{"compound": "Ge, doped with 10^19.8 cm⁻³ Ga, grown at 580 °C", "method": "VASP (PBEsol with hybrid band edges)", "log10 of the hole concentration in cm⁻³": 19.80, "acceptor ionization energy [eV]": 0.00817}
{"compound": "MoSe2 with 10^20.7 tantalum dopant atoms per cubic centimetre, synthesized at 1100 °C with the anion share set to 0.65", "method": "VASP (PBEsol)", "log10 of the hole concentration in cm⁻³": 20.70, "acceptor ionization energy [eV]": 0.0840, "log10 of the solid solubility limit in atoms/cm³": 21.18, "dopant chemical potential relative to saturation [eV]": -0.348}
{"compound": "SnSe with 10^20.03 sodium dopant atoms per cubic centimetre, synthesized at 700 °C with the anion share set to 1", "method": "VASP (PBEsol)", "log10 of the hole concentration in cm⁻³": 20.52, "acceptor ionization energy [eV]": 0.00147, "log10 of the compensating charge density in cm⁻³": 15.78, "log10 of the solid solubility limit in atoms/cm³": 20.87, "dopant chemical potential relative to saturation [eV]": -0.321}
{"compound": "Ga-doped GeSi (10% Si, [Ga] = 10^18.7 cm⁻³) grown at 900 °C", "method": "VASP (PBEsol)", "log10 of the hole concentration in cm⁻³": 19.00, "log10 of the solid solubility limit in atoms/cm³": 20.93, "dopant chemical potential relative to saturation [eV]": -1.04}
{"compound": "SnSe with 10^19.55 silver dopant atoms per cubic centimetre, synthesized at 550 °C with the anion share set to 1", "method": "VASP (PBEsol)", "log10 of the hole concentration in cm⁻³": 20.24, "log10 of the compensating charge density in cm⁻³": 15.86, "log10 of the solid solubility limit in atoms/cm³": 19.93, "dopant chemical potential relative to saturation [eV]": -0.0714}
{"compound": "B-doped Si (10^20.16 cm⁻³) grown at 1200 °C", "method": "HSE (25% exact exchange in Si, 33% in Ge) defect energies with mass action", "log10 of the hole concentration in cm⁻³": 20.16, "log10 of the solid solubility limit in atoms/cm³": 19.68, "dopant chemical potential relative to saturation [eV]": 0.270}
{"compound": "4H-SiC with aluminum doping of 10^19.2 cm⁻³ for a growth temperature of 1600 °C and an anion share of 1", "method": "VASP (PBEsol)", "log10 of the hole concentration in cm⁻³": 18.44, "acceptor ionization energy [eV]": 0.160, "log10 of the compensating charge density in cm⁻³": 13.35, "dopant chemical potential relative to saturation [eV]": -0.652}
{"compound": "GaP with 10^19.3 beryllium dopant atoms per cubic centimetre, synthesized at 900 °C with the anion share set to 0.35", "method": "VASP (PBEsol with hybrid band edges)", "log10 of the hole concentration in cm⁻³": 19.04, "acceptor ionization energy [eV]": 0.0392, "log10 of the solid solubility limit in atoms/cm³": 20.15, "dopant chemical potential relative to saturation [eV]": -0.141}
{"compound": "CuI, doped with 10^15 cm⁻³ Na, grown at 200 °C with anion share 0.8", "method": "VASP (PBEsol with hybrid band edges)", "log10 of the hole concentration in cm⁻³": 18.71, "log10 of the compensating charge density in cm⁻³": 16.36, "log10 of the solid solubility limit in atoms/cm³": 15.68, "dopant chemical potential relative to saturation [eV]": -0.0641}
{"compound": "diamond (C) crystal grown at a temperature of 1300 °C with 10^19.7 boron atoms per cubic centimeter", "method": "VASP (PBEsol with hybrid band edges)", "log10 of the hole concentration in cm⁻³": 17.65, "log10 of the solid solubility limit in atoms/cm³": 18.87, "dopant chemical potential relative to saturation [eV]": 0.433}
{"compound": "SnS, doped with 10^19.9 cm⁻³ Na, grown at 700 °C with anion share 1", "method": "VASP (PBEsol with hybrid band edges)", "log10 of the hole concentration in cm⁻³": 20.03, "acceptor ionization energy [eV]": 0.00140, "dopant chemical potential relative to saturation [eV]": -0.290}
{"compound": "lithium-doped SnO with a dopant concentration of 10^15.8 cm⁻³, annealed at 275 °C after growth at 400 °C, an anion share of 1 and a hydrogen partial pressure of 10^−2.5 bar", "method": "VASP (PBEsol with hybrid band edges)", "remark": "hydrogen from H2 or its compound with the anion, whichever gives it the lower chemical potential", "log10 of the hole concentration in cm⁻³": 16.28, "log10 of the solid solubility limit in atoms/cm³": 18.50, "dopant chemical potential relative to saturation [eV]": -0.389}
{"compound": "beryllium-doped BAs with a dopant concentration of 10^18.2 cm⁻³, annealed at 575 °C after growth at 825 °C, an anion share of 1 and a hydrogen partial pressure of 10^−3.5 bar", "method": "VASP (PBEsol)", "log10 of the hole concentration in cm⁻³": 18.06, "acceptor ionization energy [eV]": 0.0454, "dopant chemical potential relative to saturation [eV]": -0.568}
{"compound": "GaSe with 10^17.5 zinc dopant atoms per cubic centimetre, synthesized at 700 °C with the anion share set to 1", "method": "VASP (PBEsol)", "log10 of the hole concentration in cm⁻³": 17.29, "dopant chemical potential relative to saturation [eV]": -0.108}
{"compound": "CuAlS2 containing 10^15 Zn atoms/cm³, grown at 500 °C, anion richness 1 (0 = anion-poor, 1 = anion-rich) and copper share 1", "method": "VASP (PBEsol)", "log10 of the hole concentration in cm⁻³": 19.61, "acceptor ionization energy [eV]": 0.215, "log10 of the compensating charge density in cm⁻³": 13.42, "dopant chemical potential relative to saturation [eV]": -0.891}
{"compound": "BP with 10^18.45 beryllium dopant atoms per cubic centimetre, synthesized at 1100 °C with the anion share set to 1", "method": "Our DFT code (r2SCAN)", "log10 of the hole concentration in cm⁻³": 18.22, "acceptor ionization energy [eV]": 0.0727, "log10 of the solid solubility limit in atoms/cm³": 18.22, "dopant chemical potential relative to saturation [eV]": 0.0765}
{"compound": "Ga-doped SiGe (20% Ge, [Ga] = 10^19.4 cm⁻³) grown at 650 °C", "method": "HSE (25% exact exchange in Si, 33% in Ge) defect energies with mass action", "log10 of the hole concentration in cm⁻³": 19.40, "dopant chemical potential relative to saturation [eV]": 0.0716}
{"compound": "InP–GaP alloy (15% GaP) doped with Be to 10^18.3 cm⁻³, grown at 720 °C, anion share 0.75 and a hydrogen partial pressure of 10^−1 bar, with a post-growth anneal at 550 °C", "method": "VASP (PBEsol)", "log10 of the hole concentration in cm⁻³": 18.21, "acceptor ionization energy [eV]": 0.0340, "log10 of the compensating charge density in cm⁻³": 14.6, "dopant chemical potential relative to saturation [eV]": 0.135}
{"compound": "GaP, doped with 10^17 cm⁻³ C, grown at 900 °C with anion share 0", "method": "VASP (PBEsol)", "log10 of the hole concentration in cm⁻³": 16.98, "dopant chemical potential relative to saturation [eV]": 0.203}
{"compound": "ZnTe with 10^19.8 phosphorus dopant atoms per cubic centimetre, synthesized at 575 °C with the anion share set to 0.4", "method": "VASP (PBEsol with hybrid band edges)", "log10 of the hole concentration in cm⁻³": 19.79, "acceptor ionization energy [eV]": 0.0447, "log10 of the compensating charge density in cm⁻³": 18.23, "dopant chemical potential relative to saturation [eV]": 0.637}
{"compound": "GaAs, doped with 10^19.21 cm⁻³ Be, grown at 950 °C with anion share 0.45 and 10^−1 bar of hydrogen, annealed at 550 °C", "method": "Our DFT code (r2SCAN)", "log10 of the hole concentration in cm⁻³": 19.21, "acceptor ionization energy [eV]": 0.0202, "log10 of the compensating charge density in cm⁻³": 13.23, "dopant chemical potential relative to saturation [eV]": -0.808}
{"compound": "GaP–GaAs alloy (25% GaAs) doped with Be to 10^18.9 cm⁻³, grown at 800 °C, anion share 0.4 and a hydrogen partial pressure of 10^−1 bar, with a post-growth anneal at 475 °C", "method": "HSE (33% exact exchange) defect energies in mass action", "log10 of the hole concentration in cm⁻³": 18.89, "log10 of the solid solubility limit in atoms/cm³": 19.21, "dopant chemical potential relative to saturation [eV]": -0.103}
{"compound": "zinc-doped AlP with a dopant concentration of 10^16.4 cm⁻³, annealed at 350 °C after growth at 550 °C, an anion share of 0.8 and a hydrogen partial pressure of 10^−3.5 bar", "method": "VASP (PBEsol with hybrid band edges)", "log10 of the hole concentration in cm⁻³": 15.23, "log10 of the compensating charge density in cm⁻³": 16.28, "dopant chemical potential relative to saturation [eV]": -0.147}
{"compound": "ZnTe with 10^18.3 phosphorus dopant atoms per cubic centimetre, synthesized at 1000 °C with the anion share set to 0.2", "method": "Our DFT code (r2SCAN)", "log10 of the hole concentration in cm⁻³": 18.30, "log10 of the compensating charge density in cm⁻³": 13.06, "log10 of the solid solubility limit in atoms/cm³": 20.45, "dopant chemical potential relative to saturation [eV]": -1.11}